DFT results

Task: estimate the r2SCAN+rVV10 result for Si-doped anatase TiO$_2$ (1 Si replacing Ti per 8 f.u.) (Cm phase under -2% (101) epitaxial strain) (remark: not checked against measurements).
Answer: effective coordination number of Si 5.9, largest displacement of Si from its ideal site 0.01 Å and largest displacement of O from its ideal site 0.22 Å

Task: estimate the collision theory for hard spheres 5 Å across result for the gas-phase reaction Al(CH3CH(CH3)O)(CH3)2 + cyclo[NHSiH2NHSiH2] → Al(NHSiH2NHSiH2OCH(CH3)2)(CH3)2 (second reactant: a molecular model of a silazane ring of two Si; surface modeled: silicon nitride) (remark: not checked against measurements; no saddle was found, and the real rate may be far lower).
Answer: log10 of an upper bound on the rate constant in cm³ molecule⁻¹ s⁻¹ (100 °C, high-pressure limit) -9.5, log10 of an upper bound on the rate constant in cm³ molecule⁻¹ s⁻¹ (200 °C, high-pressure limit) -9.5, log10 of an upper bound on the rate constant in cm³ molecule⁻¹ s⁻¹ (300 °C, high-pressure limit) -9.4 and log10 of an upper bound on the rate constant in cm³ molecule⁻¹ s⁻¹ (400 °C, high-pressure limit) -9.4

Q: What does rev-vdW-DF2 give for the band of the O-H stretch of hydrogen-bonded OH bonded to Ga (one mode per cell) on GaN(0001) with three OH and one H$_2$O per four surface Ga atoms (one adsorbate on each) (cell covering 1.0 square nanometres) (remark: the slab has an unscreened polarization field)?
A: The mean length of the stretching bonds is 0.983 Å.

Q: What does ωB97M-V/SMD//B3LYP-D4 with no outer waters give for Co(C$_2$H$_3$N$_3$)(H$_2$O)$_5$²⁺ (aq) (octahedral, quartet, ligand bound by 1 ring N, protonated at ring N; ligand, in any protonation state: 1,2,4-triazole)?
A: The HOMO energy is -10.487 eV, the LUMO energy (may be a diffuse state) is 0.414 eV, the continuum solvation energy is -867.8 kJ/mol and the dipole moment (about the center of mass) is 9.71 D.

Task: estimate the r²SCAN result for an extra Mo atom in amorphous TiO2 (charge +6, mean over cells) (remark: a learned potential made the glass; a saddle is unconfirmed).
Answer: Bader charge of Mo (at the transition state of migration) 2.75 e, net spin moment (at the transition state of migration) 0 μB, distance from Mo to its nearest atom (at the transition state of migration) 1.74 Å and strain energy of the glass (at the transition state of migration) 15.21 eV

Q: What does r2SCAN+rVV10 on rev-vdW-DF2 geometries give for an ordered monolayer of the alkene C14H28 (Si-H* + R-CH=CH2 → Si-CH2CH2R*, R = dodecyl) on H/Si(111) (1 ML, on-top sites) (surface density 3.91 molecules per nm², 2 in each cell) (remark: not checked against measurements)?
A: The reaction energy per molecule (from the uncoated surface and the gas, negative if favourable) is -2.45 eV.

Q: What does GGA-PBEsol give for rock-salt SnAs in Fm-3m, cubic (remark: not checked against measurements)?
A: The ballistic conductance per area (across the (001) plane) is 0.715 ×10¹⁵ S/m², the ballistic conductance per area (across the (110) plane) is 0.818 ×10¹⁵ S/m², the ballistic conductance per area (across the (111) plane) is 0.864 ×10¹⁵ S/m² and the ballistic conductance per area (mean over all planes) is 0.804 ×10¹⁵ S/m².

Task: estimate the r²SCAN result for an H atom (of a hydroxyl; nearest O at 0.972 and 2.03 Å; its O has Ga at 1.88 Å (which has 4 O), In at 2.13 Å (5 O)) at interstitial H (charge -1; as a hydroxyl; nearest metals Ga at 2.3 Å, In at 2.7 Å, Ga at 2.9 Å, In at 2.9 Å and Ga at 2.9 Å) in a-In–Ga–Zn–O with cation ratio In:Ga:Zn = 2:2:1 (remark: such values missed their lab check, which had only other elements; a learned potential made the glass; metals trap two of the electrons, and in HSE06 such forms are almost never as stable as charge +1).
Answer: quadrupole coupling C_Q of ²H 0.278 MHz and field-gradient asymmetry η 0.08

Task: estimate the HSE06 on r2SCAN geometries result for Cu diffusion by exchange with a vacancy in Ti$_2$N (titanium nitride) in P4$_2$/mnm, tetragonal (substituting for Ti, as a complex with a vacant Ti site) (remark: not checked against measurements; a hybrid on so coarse a k-mesh is unreliable in a metal; activation energies built on it missed their lab check).
Answer: migration barrier (in all three dimensions) 2.44 eV

Task: estimate the rev-vdW-DF2 result for the surface reaction C$_2$H$_2$_ads → CHC_ads + H_ads on Al$_3$Sc(111), Al/Sc termination (remark: this method missed its lab check).
Answer: activation barrier from the adsorbed reactant 1.45 eV and energy of the transition state relative to the gas-phase reactant -0.90 eV

Task: estimate the harmonic transition-state theory on RPBE//rev-vdW-DF2 result for the reaction CH3N(C)CH* → CH3NC* + CH* on W(110).
Answer: log10 of the forward rate constant in s⁻¹ (200 °C) 8.6, log10 of the forward rate constant in s⁻¹ (300 °C) 9.5, log10 of the forward rate constant in s⁻¹ (400 °C) 10.1 and log10 of the backward rate constant in s⁻¹ (300 °C, per site at unit coverages) -4.7

Q: What does r2SCAN+rVV10//rev-vdW-DF2 give for the reaction 3 RhCp(CO)2(g) + 8 SiH3Cl(g) → Rh3Si4(s) + 3 CpH(g) + 4 SiCl2(g) + 6 CO(g) + 21/2 H2(g) (remark: this method missed its lab check, putting depositions too far uphill)?
A: The electronic reaction energy is 5.16 eV, the reaction free energy with each gas at 1 bar (200 °C) is -2.97 eV, the reaction free energy with each gas at 1 bar (300 °C) is -4.51 eV and the reaction free energy with each gas at 1 bar (400 °C) is -6.06 eV.

Q: What does r2SCAN+rVV10 on rescaled rev-vdW-DF2 geometries give for a single Mo-for-Si substitution in the terminating Si plane of TaSi$_2$(10-12) (Mo does not stay on-site when relaxed) (remark: the same calculation in rev-vdW-DF2 missed its lab check on pure metals)?
A: The substitution energy (Mo taken from solid Mo, Si returned to solid Si) is 2.55 eV and the segregation energy (from the like site 4.2 Å deep, negative if this site is favored) is 0.32 eV.

Q: What does PBE0-D3(BJ)//ωB97X-D3(BJ) give for gaseous VOBr⁻ (quartet, anion of: bromooxovanadium) (remark: the doublet is spin-contaminated, so the true gap may differ much)?
A: The electronic energy of the doublet relative to the quartet is 0.60 eV.

Task: estimate the r2SCAN+rVV10 on rev-vdW-DF2 geometries result for an ordered monolayer of the amine C10H6F17N (R-NH2 → RNH2*, R = 1H,1H,2H,2H-perfluorodecyl) on clean Cu$_2$O(111) surface (surface density 1.61 molecules per nm², 1 in each cell) (remark: not checked against measurements; a non-stoichiometric surface may be more stable; includes a rearrangement of the surface; the reference surface relaxed to a lower form).
Answer: reaction energy per molecule (from the uncoated surface and the gas, negative if favourable) -2.73 eV

Task: estimate the r2SCAN ΔSCF result for an In atom (with a share of the trapped electrons; neighbours O at 2.16, 2.18, 2.18, 2.27 and 2.30 Å; nearest metal In at 3.08 Å; 2.84 Å from the defect) at interstitial H (charge -1; as a hydroxyl; nearest metals In at 2.7 Å, In at 2.8 Å, In at 2.8 Å, In at 2.8 Å and In at 2.9 Å) in amorphous In-Zn oxide (In:Zn = 5:1) (remark: not checked against measurements; a learned potential made the glass; metals trap two of the electrons, and in HSE06 such forms are almost never as stable as charge +1; includes a lasting rearrangement of the glass; without the cell's charged background, about 0.2 eV higher per unit of positive charge).
Answer: core-level In 3d binding-energy shift (relative to its element's mean in the defect-free film) -0.08 eV

Task: estimate the r2SCAN+rVV10 result for hydroxylated α-Al2O3(0001), with 15.3 bridging OH per nm², after replacing 0.7 OH per nm² by Cl (1.37 nm² cell) (remark: from a provisional projection).
Answer: mean ICOHP of the intact back bonds to O before the modification (surface Al bonded to 1 Cl of the added atoms) -4.72 eV and mean ICOHP of the intact back bonds to O after the modification (surface Al bonded to 1 Cl of the added atoms) -4.82 eV

Q: What does RPBE//rev-vdW-DF2 give for CH$_3$CH$_2$CH$_2$CH adsorbed on the (10-12) facet of NbSi$_2$ with Si as the terminating layer (remark: the same calculation in rev-vdW-DF2 missed its lab check)?
A: The formation energy (against CH4(g) and H2(g)) is 3.50 eV.

Task: estimate the LAK on r2SCAN geometries result for an O atom (bonded to 4 In; 3.26 Å from the defect) (the lower in coupling of 2 such) at interstitial H (charge -1; as H on metal; nearest metals In at 1.8 Å, In at 1.9 Å, Ga at 2.8 Å, Ga at 3.0 Å and Ga at 3.7 Å) in amorphous indium-gallium oxide (3:1 In:Ga) (remark: such values missed their lab check; a learned potential made the glass; usually not the lowest form at this charge).
Answer: quadrupole coupling C_Q of ¹⁷O 1.52 MHz

Q: What does RPBE//rev-vdW-DF2 give for Ir(C2H4)Cl2* dissociation into IrCl2* and C2H4* on Ir(111) (remark: this method puts whole depositions too far uphill; a bond is so stretched that an adsorbate may be little more than its pieces)?
A: The reaction energy (each species adsorbed separately) is -0.23 eV.

Task: estimate the PBEsol ΔSCF on r2SCAN geometries result for the V$_{O}$–V$_{O}$ center in β-Ga$_2$O$_3$ (charge 0, on the O site with 3 Ga at 1.84 to 1.94 Å, atom: O with 4 Ga at 1.93 to 2.07 Å, 3.0 Å from the defect) (remark: such values missed their lab check).
Answer: core-level O 1s binding-energy shift (relative to the same site in the perfect crystal) -0.35 eV and core-level O 1s binding-energy shift (relative to the mean over O's sites in the perfect crystal) -0.24 eV

Task: estimate the PBEsol ΔSCF on r2SCAN geometries result for an O atom (bonded to 3 Hf at 2.04 to 2.19 Å and 1 Ti at 2.08 Å; 2.1 Å into the amorphous HfO2 from the electrode's outer plane) in a stack of non-crystalline HfO$_2$ confined between the (001) faces of two Ti$_3$AlC electrodes (remark: atoms' shifts narrowly missed their lab check; one small model of the interface; the stack's own moments are left out; the oxide's binding energies are probably too high).
Answer: core-level O 1s binding energy (from the Fermi level, calibrated to one measured line) 531.65 eV

Task: estimate the scalar-relativistic LDA result for an isolated Se⁰–Ba⁰ atom pair (most stable electronic state found, E = 0 for the dissociated atoms) (remark: not checked against measurements).
Answer: interaction energy (1.3 Å apart) 70.85 eV, interaction energy (1.4 Å apart) 47.70 eV, interaction energy (1.5 Å apart) 31.41 eV, interaction energy (1.6 Å apart) 20.27 eV, interaction energy (1.8 Å apart) 7.052 eV and interaction energy (2 Å apart) 0.270 eV

Task: estimate the r2SCAN-D4//ωB97X-D3(BJ) result for the reactant complex of the gas-phase ligand exchange Rh(CH2CHCHCH2)Cp + AlCl3 → Rh(CH2CHCHCH2)Cl + AlCpCl2 (total electron spin 0) (remark: not checked against measurements).
Answer: enthalpy at 298 K relative to the separated reactants -105.8 kJ/mol

Task: estimate the harmonic transition-state theory on rev-vdW-DF2 result for the reaction H2* → 2 H* on N-terminated ε-TaN(10-11) (remark: this method missed its lab check on barriers; it probably has a faster way to split; no saddle, as the path falls straight to the products; a reactant or product has no intact minimum).
Answer: log10 of the backward rate constant in s⁻¹ (300 °C, per site at unit coverages) 2.1

Task: estimate the optB88-vdW//rev-vdW-DF2 result for scission of surface-bound CHCHO into surface-bound HCO and CH on Rh(211) (remark: the same calculation in rev-vdW-DF2 missed its lab check).
Answer: activation barrier from the adsorbed reactant 0.95 eV

Task: estimate the rev-vdW-DF2 result for CH$_2$NCCH/Ru(10-11).
Answer: zero-point energy change on adsorption 0.05 eV, net Bader charge on the adsorbate -0.85 e, work function change on adsorption (one adsorbate per 0.93 nm²) -0.56 eV and highest harmonic wavenumber of the adsorbate 3116 cm-1

Q: What does r2SCAN+rVV10 give for a 5-layer stack of MoS2 in AbA BcB CaC AcA CbC stacking (stacking order: bottom → top, anions: uppercase) (remark: not checked against measurements)?
A: The valence band maximum relative to the vacuum above (at Γ) is -5.588 eV, the share of the valence band maximum on layer 1 from the bottom is 2 %, the share of the valence band maximum on layer 2 from the bottom is 16 %, the share of the valence band maximum on layer 3 from the bottom is 36 %, the share of the valence band maximum on layer 4 from the bottom is 34 % and the share of the valence band maximum on layer 5 from the bottom is 11 %.

Task: estimate the rev-vdW-DF2 result for scission of surface-bound MoO$_2$(C$_2$H$_5$)F into surface-bound MoO$_2$F and C$_2$H$_5$ on Mo(110) (remark: this method missed its lab check).
Answer: activation barrier from the adsorbed reactant 0.38 eV

Q: What does GGA-PBEsol give for interstitial Cl in Al3Ta in I4/mmm (D022 structure) (remark: not checked against measurements; may not be converged with the cell's size)?
A: The formation energy relative to that of Cl's most stable site (extreme Al-rich limit, where a native defect costs no energy) is 4.76 eV, the formation energy relative to that of Cl's most stable site (extreme Ta-rich limit, where a native defect costs no energy) is 2.82 eV and the formation energy relative to that of Cl's most stable site (chemical potentials midway between their two extremes) is 3.63 eV.

Task: estimate the transition-state theory on r2SCAN+rVV10 result for the reaction B-N + NH3 → B-NH2 + H-N of one molecule with one B-N bond in amorphous sp² network of BN (single typical site: bond length 1.46 Å, B under attack with 3 N neighbors, departing N with 3 B neighbors and angles to the bond of 106° and 128°) (remark: not checked against measurements; the glass is a bond-switching model; other bonds change too; may be several orders of magnitude too high; the highest of 2 saddles; the molecule is no longer intact at the start; no tunnelling or back reaction).
Answer: log10 of the rate constant in s⁻¹ (once the molecule is beside the bond, 25 °C) -15.3

Q: What does harmonic transition-state theory on optB88-vdW//rev-vdW-DF2 give for the reaction CH3C(CH3)NCH* → CH3C(CH3)NC* + H* on Ni/Si-terminated NiSi(111) (remark: the same calculation in rev-vdW-DF2 missed its lab check on barriers)?
A: The log10 of the forward rate constant in s⁻¹ (200 °C) is 0.0, the log10 of the forward rate constant in s⁻¹ (300 °C) is 2.1, the log10 of the forward rate constant in s⁻¹ (400 °C) is 3.7 and the log10 of the backward rate constant in s⁻¹ (300 °C, per site at unit coverages) is 2.2.